Computed values

formula, symmetry, case, theory, remark, result
As4BeHgPb2, "I-42m, tetragonal", cell parameters taken from BeHgSn2As4, LDA, -, DOS near EF (about ±0.2 eV) 0.112 states/eV per atom
NbOsAs, F-43m, -, revTPSS, doubtful: the gap is so narrow that the bands may be inverted, mh* (harmonic average over directions) 0.492 mₑ
HfS4Se6Sn4, "P3m1, trigonal", -, PET-OMAD-S+D3(BJ) (machine-learned potential), -, bulk modulus B0 43 GPa
Ga5Zr3, "Pmmm, orthorhombic", -, HSE12, -, mean atomic volume 18.0 A^3/atom